wurtzite GaN [P63mc], Ga on N's site, charge 0, spin 1, about C3v symmetry, nucleus: Ga with 4 N at 1.95 to 1.96 Å, 3.73 Å from the atom with the most spin, mean of 3 alike | HSE (remark: the isotropic part lacks core polarization) | smallest-magnitude principal value of the ⁶⁹Ga hyperfine tensor: -9.68 MHz | ⁶⁹Ga A-tensor eigenvalue of intermediate magnitude: -10.2 MHz | ⁶⁹Ga principal hyperfine coupling constant (largest in magnitude): -10.6 MHz
a-SiO2 with an OH site density of 4.1 sites/nm², reaction O-H* + AlMe3 → O-AlMe2* + CH4 (AlMe3 = trimethylaluminium) at a full inhibitor layer of (dimethylamino)trimethylsilane (bound by SiMe3(NMe2) + H* → SiC3H9* + C2H7N; 2.8 per nm²), less one molecule per cell,, in-plane cell area 1.45 nm² | r2SCAN+rVV10 (remark: not checked against measurements; one patch of a glass that a learned potential made; the slab has a lower form) | saddle-point energy relative to the isolated reactants: -0.33 eV | activation energy from the adsorbed state: 0.63 eV | E_TS(inhibited) − E_TS(uninhibited), each at its best site: 0.58 eV | reaction energy with the products still adsorbed, referenced to the separated reactants: -2.65 eV | overall reaction energy, separated reactants to separated products: -2.45 eV
anatase TiO2(001) surface hydroxylated with 4.7 singly coordinated (terminal) OH per nm², reaction O-H* + (O)2Ti(OiPr)2* → (O)3Ti(OiPr)* + iPrOH (later ligand exchange; following O-H* + Ti(OiPr)4 → O-Ti(OiPr)3* + iPrOH and then O-H* + O-Ti(OiPr)3* → (O)2Ti(OiPr)2* + iPrOH; the grafted Ti is bonded to two O of the surface), in-plane supercell area 1.28 nm² | r2SCAN+rVV10 | change in activation barrier due to zero-point energy: -0.02 eV
low-density a-InGaZnO4 model with ρ = 5.53 g·cm⁻³, O atom (neighbours Ga at 1.84 Å (which has 4 O), Ga at 1.86 Å (3 O), In at 2.30 Å (6 O); 2.48 Å from the defect) at an O vacancy (charge +1; the missing O was bonded to 2 Ga and 3 Zn; nearest metals Ga at 1.6 Å, Zn at 2.3 Å, Zn at 2.4 Å, Ga at 2.4 Å and Zn at 2.4 Å) | LAK on r2SCAN geometries (remark: a learned potential made the glass; this form is never the stable one in HSE06) | s contribution to the local spin moment in the PAW sphere: 0.007 electrons | on-site p spin magnetisation within the PAW radius: 0.062 electrons
the gas-phase dissociation LaCl2(OiPr)⁻ → LaCl2⁻ + OiPr | ωB97M-V//ωB97X-D3(BJ) (remark: not checked against measurements) | E_diss at 0 K: 4.75 eV
the reaction Mo((CH3)3CN)2(N(CH3)2)2* → Mo(CH3C(CH2)(CH3)N)((CH3)3CN)(N(CH3)2)2* + H* on Mo(111) | RPBE//rev-vdW-DF2 (remark: this method puts whole depositions too far uphill) | ΔE_rxn (species adsorbed separately): -0.26 eV
a-Al2O3 with an OH site density of 7.2 sites/nm², reaction [C4H12NSi]* + Mo(CO)6 → [C4H12NSi]Mo(CO)5* + CO at a full inhibitor layer of bis(dimethylamino)dimethylsilane (bound by SiMe2(NMe2)2 + H* → SiC4H12N* + C2H7N; 1.8 per nm²), in-plane cell area 1.11 nm² | r2SCAN+rVV10 (remark: an unconfirmed saddle; one patch of a glass that a learned potential made; the slab has a lower form) | transition-state Bader charge of the reacting N atom: -1.42 e | transition-state Bader charge of the reacting Mo atom: 1.44 e | transition-state Bader charge of the reacting C atom: 1.10 e
heavily doped β-Ga2O3 (C2/m) in which Ce occupies 2.5% of the Ga positions (N_Ce = 9.5×10²⁰ cm⁻³), periodically repeated neutral dopants, site with 6 O neighbors, r2SCAN lattice constants of the pristine host, no SOC | LAK on r2SCAN geometries (remark: not checked against measurements; dopant states pin the Fermi level, so the carrier count is an estimate) | total magnetic moment per dopant: -0.87 μ_B | magnetic moment of the cerium atom: -0.88 μ_B | magnetic moment on the nearest neighbors of Ce: 0.04 μ_B